{"compound": "Ta2MoCr", "space_group": "P4/mmm", "method": "r²SCAN", "mean Bader basin volume (Ta) [Å³]": 16.0, "mean Bader basin volume (Mo) [Å³]": 17.5, "mean Bader basin volume (Cr) [Å³]": 13.7}
{"compound": "Ba2AgAl7", "space_group": "P-4m2", "method": "r²SCAN", "mean Bader basin volume (Ba) [Å³]": 26.7, "mean Bader basin volume (Ag) [Å³]": 27.4, "mean Bader basin volume (Al) [Å³]": 22.2}
{"compound": "YSc14Zr", "space_group": "P4/mmm", "method": "r²SCAN", "mean Bader basin volume (Y) [Å³]": 25.7, "mean Bader basin volume (Sc) [Å³]": 22.6, "mean Bader basin volume (Zr) [Å³]": 49.8}
{"compound": "Ag2Mg2TeO6", "space_group": "C2/m", "method": "r²SCAN", "mean Bader basin volume (Ag) [Å³]": 23.3, "mean Bader basin volume (Mg) [Å³]": 4.7, "mean Bader basin volume (Te) [Å³]": 8.5, "mean Bader basin volume (O) [Å³]": 14.5}
{"compound": "Sr3PtO6", "space_group": "R-3", "method": "r²SCAN", "mean Bader basin volume (Sr) [Å³]": 17.4, "mean Bader basin volume (Pt) [Å³]": 11.4, "mean Bader basin volume (O) [Å³]": 16.0}
{"compound": "CaMgAu2Sb2", "space_group": "Pm", "method": "r²SCAN", "mean Bader basin volume (Ca) [Å³]": 13.7, "mean Bader basin volume (Mg) [Å³]": 6.7, "mean Bader basin volume (Au) [Å³]": 29.7, "mean Bader basin volume (Sb) [Å³]": 32.9}
{"compound": "BaFe2(P2O7)2", "space_group": "C2/c", "method": "r2SCAN+U", "mean Bader basin volume (Ba) [Å³]": 24.3, "mean Bader basin volume (Fe) [Å³]": 7.6, "mean Bader basin volume (P) [Å³]": 2.8, "mean Bader basin volume (O) [Å³]": 15.2}
{"compound": "Ti5PtSb3", "space_group": "P6_3/mcm", "method": "r²SCAN", "mean Bader basin volume (Ti) [Å³]": 11.6, "mean Bader basin volume (Pt) [Å³]": 21.7, "mean Bader basin volume (Sb) [Å³]": 27.6}
{"compound": "YCu4ZnGa2", "space_group": "R-3m", "method": "r²SCAN", "mean Bader basin volume (Y) [Å³]": 15.9, "mean Bader basin volume (Cu) [Å³]": 15.2, "mean Bader basin volume (Zn) [Å³]": 12.1, "mean Bader basin volume (Ga) [Å³]": 16.4}
{"compound": "RuOF", "space_group": "P4_12_12", "method": "r²SCAN", "mean Bader basin volume (Ru) [Å³]": 12.4, "mean Bader basin volume (O) [Å³]": 10.9, "mean Bader basin volume (F) [Å³]": 10.7}
{"compound": "LaMnInSe3", "space_group": "P2_1/m", "method": "r2SCAN+rVV10", "mean Bader basin volume (La) [Å³]": 22.0, "mean Bader basin volume (Mn) [Å³]": 14.0, "mean Bader basin volume (In) [Å³]": 31.0, "mean Bader basin volume (Se) [Å³]": 32.7}
{"compound": "Cs2NaMnF6", "space_group": "C2/m", "method": "r2SCAN+U", "mean Bader basin volume (Cs) [Å³]": 32.8, "mean Bader basin volume (Na) [Å³]": 8.0, "mean Bader basin volume (Mn) [Å³]": 7.5, "mean Bader basin volume (F) [Å³]": 15.2}
{"compound": "RuAl2", "space_group": "I4/mmm", "method": "r²SCAN", "mean Bader basin volume (Ru) [Å³]": 26.9, "mean Bader basin volume (Al) [Å³]": 7.1}
{"compound": "C3H10BaNO9P3", "space_group": "P-1", "method": "r2SCAN+rVV10", "mean Bader basin volume (Ba) [Å³]": 24.0, "mean Bader basin volume (C) [Å³]": 9.8, "mean Bader basin volume (P) [Å³]": 3.4, "mean Bader basin volume (O) [Å³]": 17.2, "mean Bader basin volume (N) [Å³]": 8.5, "mean Bader basin volume (H) [Å³]": 3.8}
{"compound": "Sc2Co17C2", "space_group": "C2/m", "method": "r²SCAN", "mean Bader basin volume (Sc) [Å³]": 10.6, "mean Bader basin volume (Co) [Å³]": 11.8, "mean Bader basin volume (C) [Å³]": 9.9}
{"compound": "SrPt2In3", "space_group": "Cmcm", "method": "r²SCAN", "mean Bader basin volume (Sr) [Å³]": 20.0, "mean Bader basin volume (Pt) [Å³]": 24.8, "mean Bader basin volume (In) [Å³]": 22.0}